First-principles data

monoclinic RbSbBr6 (C2/c, no. 15) / r2SCAN+rVV10 / highest zone-centre vibrational wavenumber excluding the longitudinal-optical (LO) shift: 240 cm⁻¹ / dominant Raman peak position (120–400 cm⁻¹ window): 185 cm⁻¹ / Raman efficiency of the most intense line between 120 and 400 cm⁻¹: 10628.9 10⁻⁹ per cm and steradian / Raman efficiency summed over all non-longitudinal modes between 120 and 400 cm⁻¹: 12311.0 10⁻⁹ per cm and steradian / peak area of the strongest Raman mode in the 120–400 cm⁻¹ region normalized to the area of the entire spectrum: 67 %